Crystal & Space group & System & Theory & Formation energy without structural relaxation [eV] & net magnetic moment change Δμ [Bohr magnetons] \\
\hline
Ba$_2$S$_3$ (barium sulfide) & I4$_1$md, #109 & neutral missing S atom, site 8b at 0 0.32 0.84, S-rich & r2SCAN+rVV10 & 1.53 & 0.0 \\